Calculated properties

formula & space group & system & theory & remark & result \\
\hline
monoclinic ZrO$_{2}$ & P2$_{1}$/c, monoclinic & cobalt replacing zirconium ($\mathrm{Co_{Zr}}$), charge 0, spin 5/2, about C1 symmetry, nucleus: O with 1 Co at 2.07 Å and 3 Zr at 2.16 to 2.28 Å, 2.07 Å from the atom with the most spin & DD-PBE0 on HSE06 geometries & - & ¹⁷O isotropic hyperfine coupling constant -9.06 MHz; anisotropic part b of the ¹⁷O hyperfine interaction (A∥ = a$_{iso}$ + 2b) -3.23 MHz; quadrupolar coupling constant χ of oxygen-17 -1.60 MHz; N↑ − N↓ in the atom's Voronoi cell 0.123 electrons \\
Ta$_{4}$N$_{5}$ & I4/m, tetragonal & gold replacing tantalum ($\mathrm{Au_{Ta}}$) & RPBE on r2SCAN geometries & not checked against measurements & Au impurity formation energy, referenced to bulk Au and bulk Ta 5.93 eV \\
inward oxygen diffusion at NiAl(100) (Al-terminated) & - & θ_O = 10.6 nm⁻² (7 atoms/cell), least-bound atom, IS: lowest subsurface minimum at depth ≤ 2.15 Å, FS: lowest minimum at depth 2.15–4.3 Å, rest of the adlayer still adsorbed & rev-vdW-DF2 & not checked against measurements; the layer reconstructs the surface, and other reconstructions may be lower; a whole plane shifted sideways, so it may depend on the slab's size; metastable, as a structure with a displaced host atom lies lower; the saddle leads to a state with a displaced host atom; not the effective barrier, as the route passes a lower minimum that would trap the atom & saddle-point energy relative to the initial site, ZPE not included 1.57 eV \\
polar orthorhombic (Pca21) Hf0.5Zr0.5O2 with Ba on 3.12% of the cation sites and compensating vacancies on 1.56% of the O sites & - & clamped to the polar phase's (001) plane at +1% biaxial strain, in its own lowest orientation, one quasi-random Zr16Hf15BaO63 cell & r2SCAN+rVV10 & - & effective coordination number (ECN) of Ba 6.9; mean bond length at Ba sites 2.601 Å; effective coordination number (ECN) of Hf 6.6; mean bond length at Hf sites 2.131 Å; effective coordination number (ECN) of Zr 6.6; mean bond length at Zr sites 2.146 Å \\